Task: estimate the r2SCAN+U result for Mg4VO5 (I4/m).
Answer: G 129 GPa and elastic modulus (E) 309 GPa

Q: What does r2SCAN+U give for CuZnO2 (Pna2_1)?
A: The G is 37 GPa and the elastic modulus (E) is 100 GPa.

Task: estimate the r2SCAN+rVV10 result for Fr6Te2S (Pnma).
Answer: G 5 GPa and elastic modulus (E) 13 GPa

Q: What does r²SCAN give for FeCo2Al8 (Immm)?
A: The G is 81 GPa and the elastic modulus (E) is 202 GPa.

Task: estimate the r2SCAN+U result for AgFeF5 (P-1).
Answer: G 23 GPa and elastic modulus (E) 57 GPa

Task: estimate the r²SCAN result for CuMoO4 (Cmcm).
Answer: G 35 GPa and elastic modulus (E) 92 GPa

Task: estimate the r²SCAN result for HfCo2 (P6_3/mmc).
Answer: G 43 GPa and elastic modulus (E) 119 GPa

Task: estimate the r²SCAN result for Mn2Ga2C (P63/mmc).
Answer: G 78 GPa and elastic modulus (E) 192 GPa

Q: What does r²SCAN give for Li2BeCl4 (I-4)?
A: The G is 10 GPa and the elastic modulus (E) is 26 GPa.

Task: estimate the PBEsol result for Co2Be (I4/mcm).
Answer: G 93 GPa and elastic modulus (E) 242 GPa

Task: estimate the r²SCAN result for ScZrTiFe6 (I-4m2).
Answer: G 83 GPa and elastic modulus (E) 206 GPa

Task: estimate the r²SCAN result for MnTi2N2 (P4/nmm).
Answer: G 145 GPa and elastic modulus (E) 352 GPa